InB₃N₄ [P3m1] | HSE12s | calculated smallest valence-to-conduction band gap at the same k-point 1.139 eV